First-principles data

At the r2SCAN+rVV10 level, anatase-type TiO2 doped with 1 Ti-site Lu and 1 O-site F per 8 formula units (lowest arrangement found, stress-free, space group Cmm2, the ideal anatase cell's axes a ≤ b) (remark: not checked against measurements) shows a unit-cell edge length a of 3.778 Å, a b-axis lattice constant of 3.821 Å, a cell parameter along the c axis of 9.889 Å and a unit-cell volume per formula unit (V/Z) of 35.69 Å^3.